First-principles data

Formula  System  Functional  Remark  Result
a-Si3N4 with 4.3 NH2/nm² and 4.3 NH/nm²  reaction [C5H7O2]* + Mo(NMe2)4 → NMe2* + [C5H7O2]Mo(NMe2)3 (Mo(NMe2)4 = tetrakis(dimethylamido)molybdenum) at a full inhibitor layer of acetylacetone (enol) (bound by Hacac + NH2* → C5H7O2* + NH3; 3.4 per nm²), surface cell area 1.16 nm², p = 10 Pa  transition-state theory on rev-vdW-DF2//r2SCAN+rVV10  not checked against measurements; from a constrained structure, not a true saddle; its edge-sharing tetrahedra may be unusually reactive; one patch of a glass that a learned potential made; the slab has a lower form; with estimated vibrations  Arrhenius activation energy of the reaction from the adsorbed state (250 °C) 5.53 eV; log10 of the rate constant of the reaction from the adsorbed state in s⁻¹ (250 °C) -40.2; log10 of the reaction probability per collision (250 °C) -51.9
Ru(0001) (clean surface)  reaction C4H10O3P* + H2 → BuPO3H2 + H* at a full inhibitor layer of butylphosphonic acid (bound by BuPO3H2 → PC4H10O3* + ½ H2; 5.7 per nm²), surface cell area 1.57 nm², p = 10 Pa  transition-state theory on optB88-vdW//r2SCAN+rVV10  r2SCAN+rVV10 missed its lab check on layers' densities and losses; includes a rearrangement of the surface  Arrhenius activation energy of the reaction from the adsorbed state (250 °C) 0.88 eV; log10 of the rate constant of the reaction from the adsorbed state in s⁻¹ (250 °C) 3.7
amorphous SiO2 with 4.1×10¹⁴ OH/cm²  reaction O-H* + Ru(EtCp)2 → O-Ru(EtCp)* + EtCpH (Ru(EtCp)2 = bis(ethylcyclopentadienyl)ruthenium) at a full inhibitor layer of butyl(dimethylamino)dimethylsilane (bound by SiMe2(nBu)(NMe2) + H* → SiC6H15* + C2H7N; 2.1 per nm²), less one molecule per cell,, surface cell area 1.45 nm², p = 10 Pa  transition-state theory on optB88-vdW//r2SCAN+rVV10  not checked against measurements; an unconfirmed saddle; one patch of a glass that a learned potential made; the slab has a lower form; with estimated vibrations  Arrhenius activation energy of the reaction from the adsorbed state (250 °C) 1.87 eV; log10 of the rate constant of the reaction from the adsorbed state in s⁻¹ (250 °C) -6.1; log10 of the reverse rate constant in s⁻¹ (250 °C) 8.2; log10 of the reaction probability per collision (250 °C) -17.1
amorphous HfO2 with 6.7×10¹⁴ OH/cm²  reaction O-H* + HfI4 → O-HfI3* + HI at a full inhibitor layer of (dimethylamino)trimethylsilane (bound by SiMe3(NMe2) + H* → SiC3H9* + C2H7N; 2.5 per nm²), less one molecule per cell,, surface cell area 1.19 nm², p = 10 Pa  transition-state theory on r2SCAN+rVV10  not checked against measurements; a higher saddle may lie on the way; a lower path may exist; from a constrained structure, not a true saddle; one patch of a glass that a learned potential made; the rate leaves out the wait in a deeper state, so may be far too fast; the top may be a constrained point on the way into the layer; with estimated vibrations  Arrhenius activation energy of the reaction from the adsorbed state (250 °C) 0.89 eV; log10 of the prefactor of the reaction from the adsorbed state in s⁻¹ (250 °C) 13.5; log10 of the rate constant of the reaction from the adsorbed state in s⁻¹ (250 °C) 4.9; log10 of the reverse rate constant in s⁻¹ (250 °C) -2.3; log10 of the reaction probability per collision (250 °C) -1.6